Task: estimate the PBEsol result for YZr8 (P6/mmm, No. 191).
Answer: incompressibility 93 GPa

Task: estimate the r²SCAN result for AlMoNb2 (Immm, No. 71).
Answer: incompressibility 178 GPa

Task: estimate the PET-OMat-S (machine-learned potential) result for Nb3Pt5 (P4/mmm, No. 123).
Answer: incompressibility 216 GPa

Q: What does LDA give for Ba2Se3 (P-1)?
A: The incompressibility is 41 GPa.

Task: estimate the PET-OMat-S (machine-learned potential) result for GeNiPrRhSb (P4/nmm, No. 129).
Answer: incompressibility 113 GPa

Q: What does SG4 give for Cd2HgMg3Se6 (P3m1, No. 156)?
A: The incompressibility is 49 GPa.

Task: estimate the MACE-MPA-0 (machine-learned potential) result for RhAl5Ir3 (Imm2).
Answer: incompressibility 188 GPa

Q: What does PBEsol give for AgNiSn6 (R-3, No. 148)?
A: The incompressibility is 66 GPa.

Q: What does optPBE-vdW give for AlBa2O6W (Fm-3m, No. 225)?
A: The incompressibility is 166 GPa.

Q: What does r²SCAN give for HfN6VZr4 (C2/m, No. 12)?
A: The incompressibility is 158 GPa.

Q: What does PBEsol give for AuCo4Ta (F-43m, No. 216)?
A: The incompressibility is 244 GPa.

Task: estimate the PET-OMAD-S (machine-learned potential) result for BeMg6Te7 (R3, No. 146).
Answer: incompressibility 37 GPa

Q: What does PET-OMAD-S (machine-learned potential) give for AuPb2Pt (Pmma, No. 51)?
A: The incompressibility is 63 GPa.

Task: estimate the EAM (force field) result for CoNi5Pt2 (Cmmm, No. 65).
Answer: incompressibility 206 GPa

Q: What does SevenNet-l3i5 (machine-learned potential) give for Ce6IrO12 (R-3)?
A: The incompressibility is 145 GPa.

Q: What does PBEsol give for Hg2Zn4SeTe5 (P3m1)?
A: The incompressibility is 48 GPa.

Q: What does PBEsol give for pseudocubic cadmium indium selenide?
A: The incompressibility is 33 GPa.

Task: estimate the MACE-MPA-0 (machine-learned potential) result for Ti5Ru4Al (P4/mmm).
Answer: incompressibility 184 GPa

Q: What does PBEsol give for Hf2PtSi2 (C2/m, No. 12)?
A: The incompressibility is 181 GPa.

Q: What does r²SCAN give for Al4MgY (F-43m, No. 216) (on the lattice of CaMgAl4)?
A: The incompressibility is 70 GPa.

Q: What does LDA give for HgLiPtV (F-43m, No. 216)?
A: The incompressibility is 161 GPa.

Task: estimate the MACE-MPA-0 (machine-learned potential) result for In3Sc3Se8Sn (R-3m, No. 166).
Answer: incompressibility 32 GPa

Task: estimate the HSE06 result for Ni6SiTi (P4/mmm, No. 123).
Answer: incompressibility 223 GPa

Q: What does BEEF-vdW give for In2ScPd3 (P4/mmm)?
A: The incompressibility is 100 GPa.

Task: estimate the PBEsol result for Fr3RbAu4 (Pmmm).
Answer: incompressibility 16 GPa

Task: estimate the PET-OMAD-S (machine-learned potential) result for imiterite (Ag2HgS2).
Answer: incompressibility 65 GPa

Q: What does PET-MAD-S 1.6 (machine-learned potential) give for BiRh4Zn3 (I4/mmm, No. 139)?
A: The incompressibility is 161 GPa.

Q: What does PBEsol give for CaMgRb2Sb2 (P-4m2, No. 115)?
A: The incompressibility is 21 GPa.

Q: What does SevenNet-0 (machine-learned potential) give for Ir7Ni3 (C2/m, No. 12)?
A: The incompressibility is 305 GPa.

Task: estimate the PBEsol result for Mo3Nb5 (P4/mmm, No. 123) (remark: doubtful: it relaxed to a cell whose proportions differ from the given one's by over 8%).
Answer: incompressibility 217 GPa

Q: What does PET-OMAD-S (machine-learned potential) give for Ga4La3Pd4 (Immm, No. 71) (remark: doubtful: it relaxed to a cell whose proportions differ from the given one's by over 8%)?
A: The incompressibility is 86 GPa.

Task: estimate the PBEsol result for BaSrPb (P4/nmm) (on the lattice of BaCaPb).
Answer: incompressibility 31 GPa